Q: What does DFT (r2SCAN) give for α-BP3N6?
A: The ω_max is 1403 1/cm, the zone-center wavenumber ν_LO of the highest longitudinal mode is 1403 1/cm, the average phonon frequency is 679 1/cm, the equivalent Debye temperature for the first phonon frequency moment is 1302 K, the max. phononic bandgap width is 81 1/cm and the vibrational zero-point energy is 126.2 meV atom⁻¹.

Task: estimate the r2SCAN+U and HSE06 result for Ba3FeO4 [R-3c, no. 167].
Answer: highest polar LO phonon frequency 644 1/cm

Q: What does HSE06 with spin–orbit coupling give for AlTaS4 [P2/m, no. 10]?
A: The Seebeck coefficient α at 300 K without doping is -330 uV/K, the Seebeck coefficient α at 600 K without doping is -223 uV/K and the Seebeck coefficient α at 900 K without doping is -164 uV/K.

Task: estimate the DFT (r2SCAN) result for distrontium divanadate (Sr2V2O7) [P-1, no. 2] (at a temperature of 600 K).
Answer: 100 × F_cubic/F_harmonic at classical thermal displacements 21, Γ_4ph as a percentage of Γ_total for heat-carrying phonons 26 and off-diagonal contribution to lattice thermal conductivity in percent 46

Task: estimate the r2SCAN with spin–orbit coupling result for hole carriers in magnesium boronitride (Mg3BN3) [P4/mmm, no. 123] (remark: The undoped crystal's own electrons and holes change the coefficient by 10 μV/K or more up to 10¹⁸ per cm³ at 600 K and up to 10¹⁹ at 900 K, and the second set's often at heavier doping and lower temperature too. Those values, of which some even have their sign reversed, hang on the gap, and on giving electrons and holes the same relaxation time. r2SCAN usually makes a gap too narrow. HSE06 gives these bands a gap of 1.26 eV).
Answer: maximum power factor per unit relaxation time (PF/τ) at 300 K 46 ×10¹⁰ W/(m K² s), maximum power factor per unit relaxation time (PF/τ) at 600 K 99 ×10¹⁰ W/(m K² s) and maximum power factor per unit relaxation time (PF/τ) at 900 K 130 ×10¹⁰ W/(m K² s)

Task: estimate the r2SCAN+rVV10 result for SrGa2Se2S2 [Cccm, no. 66] (remark: without LO-TO splitting).
Answer: highest phonon wavenumber at q = 0 (without LO–TO splitting) 383 1/cm

Task: estimate the r2SCAN and r2SCAN+rVV10 result for SeO2 [P212121].
Answer: highest polar LO phonon frequency 975 1/cm

Task: estimate the r2SCAN+rVV10 result for K6MnS4 [P63mc, no. 186] (at a temperature of 300 K).
Answer: phonon thermal conductivity 1.4 W/m-K, lattice thermal conductivity κ_pure of isotopically pure material 1.4 W/m-K, κ_lat (grain size 100 nm) 1.1 W/m-K, lattice thermal diffusivity α_L 1.0 mm²/s, isochoric heat capacity per unit volume 1.37 MJ/(m³ K) and heat-capacity-weighted anharmonic linewidth-to-frequency ratio in percent 3.1

Q: What does DFT (r2SCAN) give for RbNH2SO3 [Pbca, no. 61]?
A: The root mean square displacement (RMSD) of O along the crystallographic a axis at 298 K is 0.163 Å, the O rms displacement from equilibrium along b, ⟨u_b²⟩^(1/2), at 298 K is 0.170 Å and the square root of the c-axis mean-square displacement (MSD) of O at 298 K is 0.167 Å.

Q: What does DFT (r2SCAN) give for dizinc stannate (Zn2SnO4) [Cmmm, no. 65] (at a temperature of 600 K)?
A: The phonon thermal conductivity is 5.9 W/m-K, the lattice thermal conductivity κ_pure of isotopically pure material is 5.9 W/m-K, the κ_lat (grain size 100 nm) is 4.4 W/m-K, the lattice thermal diffusivity α_L is 1.8 mm²/s, the isochoric heat capacity per unit volume is 3.30 MJ/(m³ K) and the heat-capacity-weighted anharmonic linewidth-to-frequency ratio in percent is 5.8.

Q: What does r2SCAN with spin–orbit coupling give for YMgGa [P-62m] (remark: The undoped crystal's own electrons and holes change the coefficient by 10 μV/K or more up to 10²⁰ per cm³ at 300 K, up to 10²¹ at 600 K and up to 10²¹ at 900 K, and the second set's often at heavier doping and lower temperature too. Those values, of which some even have their sign reversed, hang on the overlap, and on giving electrons and holes the same relaxation time. r2SCAN can close a real gap. HSE06 gives these bands no gap)?
A: The Seebeck coefficient α at 300 K without doping is -16 uV/K, the Seebeck coefficient α at 600 K without doping is -30 uV/K and the Seebeck coefficient α at 900 K without doping is -29 uV/K.

Q: What does DFT (r2SCAN) give for CdMoTeO6 [P-421m]?
A: The ordinary index of refraction n_o (E ⊥ c) is 2.197 and the refractive index for polarisation parallel to the c-axis is 1.973.